Calculated properties

Formula, System, Theory, Remark, Result
a free-standing (100) film of 8 cation layers cut from tetragonal (P42/nmc) ZrO2, "indexed on a 3.6 × 3.6 × 5.2 Å cell, with 2 H2O taken up on each face per 37 Å² cell", r2SCAN+rVV10, not checked against measurements, "mean cation–O bond length for 3-coordinate O at the surface 2.11 Å; average Bader charge of 3-fold coordinated surface O -1.31 e; ⟨dM–OH⟩ for 1-coordinate surface OH 2.10 Å; avg. OH Bader charge (at the surface, bound to 1 cation) -0.71 e; average M–OH bond length for surface OH coordinated to 2 cations 2.25 Å; mean QTAIM charge of surface OH with 2 nearest-neighbour cations -0.71 e"
free-standing (111) slab of polar orthorhombic (Pca21) Hf0.5Zr0.5O2 with 5 cation layers, "polar axis c, Hf and Zr in alternate planes, with 4 × (O added as a peroxide) on each face per 45 Å² cell", r2SCAN+rVV10, not checked against measurements, average bond length d_avg of O coordinated to 3 metal atoms at the surface with positive polarization charge 2.12 Å; average Bader charge on O atoms bonded to 3 cations at the positively polarized surface -1.32 e; average bond length d_avg of O coordinated to 4 metal atoms at the surface with positive polarization charge 2.23 Å; average Bader charge on O atoms bonded to 4 cations at the positively polarized surface -1.33 e; mean bond length of peroxide O bound to 2 cations (at the polarization's positive face) 2.16 Å; mean Bader charge of peroxide O bound to 2 cations (at the polarization's positive face) -0.65 e
free-standing (011) slab of monoclinic (P21/c) HfO2 with 8 cation layers, with 3 × (O added as a peroxide) on each face per 37 Å² cell, r2SCAN+rVV10, not checked against measurements, average bond length of 3-fold coordinated O at the surface with the higher vacuum level 2.08 Å; ⟨q_Bader⟩ of O bound to 3 cations at the higher-E_vac surface -1.30 e; mean bond length of peroxide O bound to 1 cation (at the face with the higher vacuum level) 2.02 Å; mean Bader charge of peroxide O bound to 1 cation (at the face with the higher vacuum level) -0.53 e; mean bond length of peroxide O bound to 2 cations (at the face with the higher vacuum level) 2.14 Å; mean Bader charge of peroxide O bound to 2 cations (at the face with the higher vacuum level) -0.65 e